DFT results

With PBEsol+D3, we obtain for the (110) surface plane of AuNaC₂ (P4/mmm, #123) (d_slab = 10.5 Å) (remark: doubtful: it includes the strain energy of another functional's geometry) an E_surf of 0.43 J/m². With DFT-r2SCAN, we obtain for Li substituting for Zn (Li_Zn) (next to 4 Ca and 4 La) in Zn₃La₂Ca (P4/mmm, #123) (1 out of 12) a density of electronic states g(E) within roughly 0.4 eV on either side of the Fermi level of 0.776 states/eV per atom. Calculations on the (001) surface plane of Cu₂Au₅ (C2/c, #15) (d_slab = 10.9 Å) with TM (remark: doubtful: the cells may differ in a second way, such as a distortion that only some of them made, so their differences needn't come from the stated change) yield a work function of 4.97 eV. Calculations on Ga₆N₂As₃Sb (Pmm2, #25) with HSE12s yield a computed energy gap of 0.00 eV. With DFT-HSE06, we obtain for the (001) surface of ScZrGe (P4/nmm) (22.5 Å film) (remark: doubtful: it includes the strain energy of another functional's geometry) an E_surf of 1.00 J/m². With DFT-HSE06, we obtain for the (110) surface plane of RhRuHf₂ (Fm3̄m, #225) (d_slab = 4.6 Å) (remark: doubtful) a density of electronic states g(E) within roughly 0.2 eV on either side of the Fermi level of 0.479 states/eV per atom. Calculations on the (112̄0) surface plane of AcCsSSe (R3m, #160) (d_slab = 4.5 Å) with sX-LDA yield an ionization potential of 5.13 eV. With DFT-r2SCAN, we obtain for the (100) surface plane of Zn₂NiSc₃ (Cmmm, #65) (d_slab = 11.6 Å) an average distance from each atom to its closest neighbor of 2.719 angstrom, a separation of the film's two opposite outermost atomic planes of 9.542 angstrom and a minimum nearest-neighbour distance of 2.564 angstrom. With BLYP, we obtain for ZrAg₃NaSe₄ (P4̄3m, #215) an average volume per atom of 30.8 A^3/atom. With HISS, we obtain for the (110) surface plane of La₆CN₂ (P1̄, #2) (d_slab = 12.4 Å) a computed energy gap of 0.00 eV. With DFT-r2SCAN, we obtain for a neutral Cr-site vacancy (V_Cr) (site 2 of 2) in AlCr₂ScS₆ (R3, #146) (supercell size: 30 atoms) an average outward displacement of the defect's nearest neighbors of 0.065 angstrom and a maximum change in position of a host atom of 0.165 angstrom. With DFT-r2SCAN, we obtain for the (112̄0) surface plane of VCaGe₃ (P6₃/mmc, #194) (d_slab = 6.1 Å) an average distance from each atom to its closest neighbor of 2.575 angstrom, a separation of the film's two opposite outermost atomic planes of 5.777 angstrom and a minimum nearest-neighbour distance of 2.435 angstrom. Calculations on an ultrathin sheet of BiSbTe₃ with PBEsol+D3 yield a CBM effective mass of 0.09 m₀. With DFT-r2SCAN, we obtain for the (110) surface plane of HgBeS₂ (I4̄2d, #122) (d_slab = 7.7 Å) an electron affinity of 3.94 eV. Calculations on a neutral Ga-on-Pt antisite (site 3 of 4) in FePt9Ga2 (P4/mmm) (48-atom cell, from the pure elements) with DFT-PBEsol (remark: not the ground state) yield an E_form of -0.78 eV. Calculations on Nb substituting for Ta (Nb_Ta) in PdTa₂ (Fmmm, #69) (1 out of 18) with DFT-r2SCAN yield a lattice parameter a of 3.626 angstrom, a b of 4.295 angstrom, a c lattice constant of 12.89 angstrom, an average distance from the impurity site to the 12 nearest atoms of 2.900 angstrom and an atomic volume change ΔΩ/Ω0 of 0.013 %. With LC-ωPBE, we obtain for vanadium substituting for W in tungsten dinitride (Fd3̄m, #227) (25% V substitution) (remark: doubtful) a computed maximum bandgap in the neighbourhood of the Fermi energy of 1.196 eV, a net spin magnetic moment per cell of 0.333 Bohr magnetons and a largest local magnetic moment (spin contribution) of 0.151 Bohr magnetons. Calculations on a neutral Rb-site vacancy (V_Rb) in CuK₄RbSb₂ (R3̄m, #166) (pure-element reservoirs, 32-atom supercell) with r2SCAN+rVV10 yield an E_form of 1.05 eV. Calculations on WRb₂ClI₃Br₂ (Cm, #8) with DFT-PBEsol yield a S-wave velocity of the polycrystalline material of 1.030 km/s and a Debye characteristic temperature from elastic data of 105.4 K. Calculations on AgAu₂Pd₅ (Pbam, #55) with DFT-PBEsol yield a density of electronic states g(E) within roughly 0.4 eV on either side of the Fermi level of 1.125 states/eV per atom. Calculations on a (101̄0) surface slab of TiTl₂LiCl₆ (≈12-Å-thick layer with the outermost Cl substituted by I, indices in the ordered crystal's lattice basis) with DFT-HSE06 yield a net magnetic moment μ of 0.10 Bohr magnetons per atom. With r2SCAN+rVV10, we obtain for W3MoS5Te3 (Pm) a lattice parameter a of 5.702 angstrom, a b of 3.299 angstrom and a c lattice constant of 13.29 angstrom. Calculations on Na4TcO5 (I4) with DFT-r2SCAN yield a lattice parameter a of 7.059 angstrom and a c lattice constant of 5.002 angstrom. With DFT-PBEsol, we obtain for I substituting for Te (site 3 of 3) in Sr2GeTe4 (Ama2) (1 in 16) an energy of substitution of -0.34 eV. Calculations on the (100) surface plane of SnIn₂ZnSb₄ (I4̄2m, #121) (d_slab = 9.6 Å) with DFT-r2SCAN yield an ionization potential of 4.99 eV. With MGGAC, we obtain for the (100) surface plane of VTi₂C₃ (I4/mmm, #139) (d_slab = 6.0 Å) a work function of 3.77 eV. With rVV10, we obtain for Se substituting for S (Se_S) (3-fold site) in Bi₃S₄ (R3̄m, #166) (1 out of 16) an energy of substitution of 0.14 eV. Calculations on a neutral O interstitial defect (Oᵢ) in AlGa₄Ag₃Ca₂ (P4̄m2, #115) (supercell size: 30 atoms) with DFT-r2SCAN yield a maximum change in position of a host atom of 0.345 angstrom. With DFT-r2SCAN, we obtain for Hf2WTiO8 (Cmm2) a lattice parameter a of 6.684 angstrom, a b of 6.752 angstrom, a c lattice constant of 6.248 angstrom, a mass density of 8.442 g/cc, an average distance from each atom to its closest neighbor of 2.006 angstrom and a minimum nearest-neighbour distance of 1.973 angstrom. With PBEsol+SOC, we obtain for the (101) surface plane of CuPt₃Co₂ (P4/mmm, #123) (d_slab = 5.2 Å) a net magnetic moment μ of 0.83 Bohr magnetons per atom. Calculations on calcium tungstate (C2/c, #15) with DFT-HSE06 yield a computed maximum bandgap in the neighbourhood of the Fermi energy of 5.587 eV and a computed HOMO-LUMO gap of 5.587 eV. With BEEF-vdW, we obtain for WCo₂Si₂ (I4/mmm, #139) a density of electronic states g(E) within roughly 0.4 eV on either side of the Fermi level of 0.718 states/eV per atom.